Within r2SCAN+rVV10//rev-vdW-DF2, the reaction Mo(EtCp)* + O* → Mo* + cyclo[C(CH2CH3)(O)CHCHCHCH]* on Mo(110) (remark: the same calculation in rev-vdW-DF2 missed its lab check; a lower path, on which other bonds change too, may exist) is found to have an activation barrier from the separately adsorbed reactants of 2.86 eV.
Within r2SCAN+rVV10//rev-vdW-DF2, the reaction Ru(C2H5)Cp(CO)2* + O* → Ru(C2H5)Cp(CO)* + CO2* on Ru(10-15) (remark: the same calculation in rev-vdW-DF2 missed its lab check; a lower path, on which other bonds change too, may exist; a much lower path may exist) is found to have an activation barrier from the separately adsorbed reactants of 2.24 eV.